Compound  System  Method  Remark  IAO-derived net atomic charge q(N) in the ground state [e]
SiO2/Si3N4 interface  N atom (bonded to 2 Si at 1.62 Å with an angle of 128°; 3.5 Å from the defect's centre; 3.7 Å into the amorphous Si3N4 from the interface) at an N vacancy (charge -1; 5.8 Å into the amorphous Si3N4 from the interface) in a stack  HSE06 hybrid DFT  one small model of the interface  -1.20
amorphous Al2O3 on amorphous InGaZnO4  added N atom (bonded to 1 O at 1.54 Å, 1 Al at 1.87 Å, 1 Ga at 2.05 Å and 1 In at 2.26 Å; at the interface) at an O vacancy with added NH (charge +2; 1.4 Å into the amorphous InGaZnO4 from the interface) in a stack  HSE06 hybrid DFT  one small model of the interface; includes a wider rearrangement of the stack; the passivant doesn't stay bonded at the defect  -0.61
amorphous HfO2 on amorphous InGaZn4O7  added N atom (bonded to 1 Ga at 1.90 Å and 3 Zn at 1.92 to 2.04 Å; 1.5 Å into the amorphous InGaZn4O7 from the interface) at an O vacancy with 2 N in place of 2 O beside it (charge 0; 1.1 Å into the amorphous InGaZn4O7 from the interface) in a stack  HSE06 hybrid DFT  one small model of the interface; includes a wider rearrangement of the stack  -1.52
pseudomorphic Al0.25Ga0.75N layer on a GaN(0001) substrate  N atom (bonded to 1 Al at 1.90 Å and 3 Ga at 1.95 Å; 0.9 Å into the GaN from the interface at the N face (000-1) of GaN) in a stack  HSE06 hybrid DFT  one small model of the interface; the alloy is an ordered stand-in  -0.91
Al0.25Ga0.75N with Si3N4 films on its polar faces  N atom (bonded to 1 N at 1.61 Å and 3 Si at 1.74 to 1.99 Å; 1.6 Å from the defect's centre; 4.7 Å into the amorphous Si3N4 from the interface at the metal face (0001) of Al0.25Ga0.75N) at an N dangling bond (backed by two Si) (charge +1; 3.5 Å into the amorphous Si3N4 from the interface at the metal face (0001) of Al0.25Ga0.75N) in a stack  HSE06 hybrid DFT  one small model of the interface  -0.65
Si3N4 film on the Si(111) substrate  N atom (bonded to 3 Si at 1.75 to 1.83 Å; 5.5 Å into the amorphous Si3N4 from the interface) in a stack  HSE06 hybrid DFT  one small model of the interface  -1.08
GaN with Si3N4 films on its polar faces  N atom (bonded to 3 Si at 1.81 to 1.83 Å; 4.4 Å from the defect's centre; 2.0 Å into the amorphous Si3N4 from the interface at the N face (000-1) of GaN) at an N vacancy (charge +1; 5.5 Å into the amorphous Si3N4 from the interface at the Ga face (0001) of GaN) in a stack  HSE06 hybrid DFT  one small model of the interface  -1.10
SiO2 on the polar faces of 4H-SiC  added N atom (bonded to 3 C at 1.54 to 1.58 Å; 3.2 Å into the 4H-SiC from the interface at the Si face (0001) of 4H-SiC) at a C vacancy with 3 N in place of 3 Si beside it (charge +2; spin moment 1 μB; 3.7 Å into the 4H-SiC from the interface at the Si face (0001) of 4H-SiC) in a stack  HSE06 hybrid DFT  one small model of the interface; includes a wider rearrangement of the stack; atoms move off their sites  -0.24
amorphous Al2O3 on amorphous Si3N4  N atom (bonded to 3 Si at 1.65 to 1.71 Å; 4.5 Å into the amorphous Si3N4 from the interface) in a stack  HSE06 hybrid DFT  one small model of the interface  -1.17
Si4O5N2 film on the Si(001) substrate  N atom (bonded to 1 B at 1.53 Å and 2 Si at 1.70 to 1.72 Å; bonded to the added B; 2.1 Å into the amorphous Si4O5N2 from the interface) at a Si dangling bond (backed by two N and one O) with B in place of the Si (charge 0; 1.6 Å into the amorphous Si4O5N2 from the interface) in a stack  HSE06 hybrid DFT  one small model of the interface  -0.97
all-amorphous SiO2-on-InGaZnO4 stack  added N atom (bonded to 1 Si at 1.69 Å, 1 Ga at 1.90 Å and 1 In at 2.09 Å; 0.9 Å into the amorphous InGaZnO4 from the interface) at an O vacancy with added N (charge -1; 0.9 Å into the amorphous InGaZnO4 from the interface) in a stack  HSE06 hybrid DFT  one small model of the interface  -1.08
SiO2/GaN(1-100) interface  N atom (bonded to 4 Ga at 1.94 to 1.96 Å; 6.2 Å into the GaN from the interface) in a stack  HSE06 hybrid DFT  one small model of the interface  -0.85